Calculated properties

Crystal & Symmetry & Method & Remark & E_f [eV atom⁻¹] \\
\hline
AlAsGaP & Pmm2 & PET-OMat-S (machine-learned potential) & - & -0.46 \\
LiFeHfZrO6 & R3 & HSE06 & - & -2.83 \\
AlCrNi2 & Fm-3m & RPA@PBEsol & doubtful: it includes the strain energy of another functional's geometry & -0.26 \\
GeSi2Ti5 & I4/mcm & r²SCAN & - & -0.75 \\
MgNbO6V & Cm & HSE06 & - & -2.68 \\
AsBr4Rb & C2 & LDA & doubtful: it includes the strain energy of another functional's geometry & -1.11 \\
CsLi2Na2Rb3Te4 & Fmm2 & HSE06 & - & -1.14 \\
Hf4TiV & Amm2 & r²SCAN+rVV10 & doubtful: it includes the strain energy of another functional's geometry & 0.08 \\
AgCl5Na4 & Immm & HSE06 & - & -1.67 \\
Au3S3Sc3SeTe2 & Cm & vdW-DF3-opt2 & doubtful: it includes the strain energy of another functional's geometry & -0.99 \\
AsGaInSb & Pm & SCAN & doubtful: it includes the strain energy of another functional's geometry & -0.21 \\
CrOsW & Imma & PET-OMat-S (machine-learned potential) & - & 0.10 \\
Zr4TiS5 & C2/m & BLYP & doubtful: it includes the strain energy of another functional's geometry & -1.45 \\
Ga8W & I4/mmm & r²SCAN & - & 0.23 \\
MgPb5Se6 & R32 & PBEsol & - & -0.52 \\
Al2Cu2NiPtTa2 & P-4m2 & vdW-DF & - & -0.33 \\
PbS2Zn & P3m1 & PBEsol & - & -0.51 \\
Mg2GeSn3O6 & Cm & MACE-MPA-0 (machine-learned potential) & doubtful: it relaxed to a cell whose proportions differ from the given one's by over 8% & -1.74 \\
HgIn4As4Se & R3m & PET-OMat-S+D3(BJ) (machine-learned potential) & - & -0.17 \\
La5Bi3 & P63/mcm & PBEsol & - & -0.86 \\
Mg3S2Te & Immm & PBEsol & - & -1.20 \\
Co4Ta2W3 & P-3m1 & BEEF-vdW & - & 0.12 \\
FH3Si & P2_1/c & SCAN & doubtful: it includes the strain energy of another functional's geometry & -0.80 \\
CsVBr6 & F-43m & HSE06 & - & -1.08 \\